Calculated properties

ZrHfSnSe6 (space group P3m1); PBEsol0; calculated band gap 1.69 eV
ZrTiC2 (space group P-3m1); HSE06; density of states N(E) averaged over approximately EF ± 0.4 eV 0.111 states/eV per atom; Hill shear modulus 182.3 GPa; Hill-averaged Young's modulus 440.4 GPa; c11 493.2 GPa; c12 129.2 GPa; c13 131.7 GPa
Ca2AuO2Cl (space group R-3m); MS0 (remark: doubtful); hole conductivity effective mass (directional harmonic mean) 7.697 mₑ
Ca2LuPd7P3 (space group I-4m2); MACE-MPA-0 (machine-learned potential); c44 27.19 GPa; ν_VRH 0.358; aggregate compressional wave velocity VP 4.292 km/s; transverse sound velocity vt of the polycrystalline aggregate 2.020 km/s; Debye temperature (elastic) 259.4 K
A15 Nb3Ir, +1.2% (111) biaxial strain; r2SCAN; density of states N(E) averaged over approximately EF ± 0.2 eV 0.600 states/eV per atom; strain-induced change in total energy 4.779 meV/atom; average in-plane stress (σxx + σyy)/2 (tensile > 0) 3.998 GPa
CdSn2Se2Te (space group Cmc21), cell parameters taken from PbSn2Se2Te; LDA; calculated band gap 0.00 eV
FePdNi2N (space group P4/mmm); PBEsol; lattice constant a 3.756 Å; c 3.792 Å; mass density 9.117 g/cm³; avg. NN distance rNN 2.037 Å
Mg2CdZn4O7 (space group R3m); PBEsol; average volume per atom 12.4 Å³ per atom
Rb3ClBr2 (space group P-3m1); PBEsol; total (electronic + ionic) dielectric constant 5.4
Co2Al2Si (space group P-3m1); mBEEF; heat of formation -0.52 eV/atom
MnNi2In3 (space group P4/mmm), at a pressure of 1.5 GPa; r2SCAN; magnetization M 0.00 μ_B/atom
Pt5NiAs (space group P4/mmm); PBEsol; average volume per atom 15.2 Å³ per atom
CdCu2I4 (space group I-42m); rSCAN (remark: doubtful: it includes the strain energy of another functional's geometry); heat of formation -0.55 eV/atom
CmS2 (space group Fm-3m); PBEsol+U; average volume per atom 23.2 Å³ per atom
Ta4Ti5 (space group I4/mmm); WC; density of states N(E) averaged over approximately EF ± 0.2 eV 1.907 states/eV per atom
CuCoSb2O7 (space group C2), at a pressure of 8 GPa; r2SCAN; mass density 6.384 g/cm³; avg. NN distance rNN 1.914 Å; avg. NN distance at the Sb site (4 neighbors) 1.951 Å